amorphous GaZnO_x (Ga/Zn = 1/1), Zn atom (bonded to 4 O; 3.74 Å from the defect) at an O vacancy with one H 4.0 Å away (charge -1; as H on metal; the missing O was bonded to 2 Ga and 2 Zn; the metals nearest to the vacant site are Ga at 1.3 Å, Zn at 1.8 Å, Zn at 2.1 Å, Zn at 3.2 Å and Zn at 3.4 Å)
functional: r²SCAN
remark: not checked against measurements; a learned potential made the glass; metals trap two of the electrons; without the cell's charged background, about 0.2 eV higher per unit of positive charge; with the core hole its sign may differ
initial-state Zn 1s binding-energy shift (relative to its element's mean in the defect-free film): -0.06 eV
initial-state Zn 1s binding-energy shift (relative to the same atom without the defect): -0.03 eV

Ge–O bond cleavage in Ge(OH)F₂-OSiH₃ (a cluster model of SiGe oxide) by HCl in aqueous solution, microsolvated by 3 additional H2O, c(preassociated etchant) = 1 mol/L, associative path
functional: r²SCAN-D4/SMD//B3LYP-D4
remark: this method missed its lab check
Gibbs energy of the third intermediate relative to the separated reactants (adduct, 25 °C): -4.6 kJ/mol
Gibbs energy of the fourth transition state relative to the separated reactants (Ge-O breaks, 25 °C): 13.4 kJ/mol
Gibbs energy of the product complex relative to the separated reactants (25 °C): -6.6 kJ/mol

the aqueous cleavage of the Ge-Si bond of GeH2(OH)-SiH3 (a cluster model of SiGe) by HF2⁻ with NH4⁺, 3 further explicit waters, etchant at 1 mol/L, its parts already together, direct path with no adduct
functional: ωB97M-V/SMD//B3LYP-D4
remark: this method missed its lab check
electronic energy of the reactant complex relative to the separated reactants: -34.5 kJ/mol
electronic energy of the transition state relative to the separated reactants (Ge-F forms, Ge-Si breaks and H transfer): 95.8 kJ/mol
electronic energy of the product complex relative to the separated reactants: -71.6 kJ/mol

hydroxylated MgO(111), with 13.1 bridging OH per nm², reaction O-H* + TiCl4 → O-TiCl3* + HCl (first ligand exchange), 0.91 nm² cell
functional: RPBE//r²SCAN+rVV10
remark: r2SCAN+rVV10 missed its lab check on barriers; a lower path may exist; the path was followed in a higher electronic state; the saddle may be that of another motion
activation barrier (from an intermediate): 0.44 eV
transition-state energy (relative to the separated reactants): 0.43 eV
reverse barrier (from the adsorbed products): 1.05 eV
overall barrier (largest rise from any state to a later one, desorption included): 0.44 eV

interstitial O near the interface of Al2SiO5 on GaN(0001), 5.4 Å into the GaN from interface 2, the N face, (000-1), of GaN against Al2SiO5, bonded to 4 Ga at charge +2, bonded to 3 Ga at charge -2
functional: HSE
remark: one site in one model
net spin moment (charge state -2): 0.00 μB
length of the O atom's shortest bond, to Ga (charge state -2): 1.875 Å
intrinsic atomic orbital (IAO) charge of the O atom (charge state -2): -0.84 e

wurtzite ZnO with S on 8.33% of the anion sites, stress-free, Zn48O44S4 cell
functional: HSE
remark: not checked against measurements
longitudinal sound speed along c at open circuit: 6.41 km/s

β-Si₃N₄(0001) with 6.0 NH₂/nm² and 6.0 NH/nm², band of the antisymmetric Si-N stretch of NH bonded to two Si (2 modes per cell) at the reacting site before the step N-H* + HfBr4 → N-HfBr3* + HBr, A_cell = 1.5 nm²
functional: rev-vdW-DF2
remark: not checked against measurements; less sure, as it couples to atoms that were held
infrared intensity (per cell, field normal to the surface): 5.2 km/mol

(100) face of TiC with no adsorbed species, recoil ejection of Ti from the surface, primary knock-on atom Ti, 0.10 Å deeper than the outermost atom, 5 Ti–C bonds to the slab, directed along the normal toward vacuum, 0.75 nm² cell, 0 K
functional: r²SCAN
mean length of its Ti-C bonds to the surface (before the kick): 2.14 Å
Bader charge of the kicked Ti (before the kick): 1.72 e
mean Bader charge of the C bonded to it (before the kick): -1.70 e

hydroxylated m-HfO₂(001) slab carrying 7.6 bridging OH groups per square nanometre, reaction O-H* + O-Sn(NMe2)3* → (O)2Sn(NMe2)2* + HNMe2 (later ligand exchange; following O-H* + Sn(NMe2)4 → O-Sn(NMe2)3* + HNMe2; the grafted Sn is bonded to two O and one OH of the surface), lateral cell size 1.06 nm²
functional: HSE06-D3(BJ)//r²SCAN+rVV10
remark: not checked against measurements
reaction energy (to the separated products): 0.41 eV
reaction energy (to the adsorbed products, before desorption): -0.71 eV
desorption energy of the gaseous product: 1.12 eV

the gas-phase ligand exchange SiHF3 + AlH3 → SiH2F2 + AlH2F
functional: transition-state theory with Eckart tunneling on CCSD(T)//ωB97X-D3(BJ)
remark: not checked against measurements; overstated, as the saddle lies below the reactants
log10 of the rate constant in cm³ molecule⁻¹ s⁻¹ (100 °C, high-pressure limit): -14.5
log10 of the rate constant in cm³ molecule⁻¹ s⁻¹ (200 °C, high-pressure limit): -14.2
log10 of the rate constant in cm³ molecule⁻¹ s⁻¹ (300 °C, high-pressure limit): -14.0
log10 of the rate constant in cm³ molecule⁻¹ s⁻¹ (400 °C, high-pressure limit): -13.8

bare NiSi(010), in the setting Pnma, whose b is the shortest axis, C atom (in C2H6N; bonded to 3 H and N; one of 2 alike) of reacted Ta(NMe2)5 (split into C8H24N4Ta (on Ni and Si) and C2H6N (on Ni and Si)), coverage 0.44 per nm²
functional: r²SCAN+rVV10
remark: the thin slab distorts; the surface is metastable, as it has a lower form; other products may be lower
shortest bond length C-H: 1.09 Å
longest bond length C-H: 1.10 Å
bond length C-N: 1.46 Å
height above the adsorbate-free surface's top heavy atom: 2.4 Å

amorphous GaZnO_x (Ga/Zn = 1/2), O atom (neighbours Ga at 1.87 Å (which has 4 O), Zn at 1.94 Å (4 O), Zn at 2.02 Å (4 O), Zn at 2.06 Å (4 O)), quenched structure 6, no defects, broadening of 1 eV, energy axis shifted so the ZnO peak matches experiment
functional: LAK with a full core hole on r²SCAN geometries
remark: not checked against measurements; a learned potential made the glass
peak cross-section of the O K-edge absorption (1st of 2 peaks): 1.20 Mb
peak cross-section of the O K-edge absorption (2nd of 2 peaks): 1.06 Mb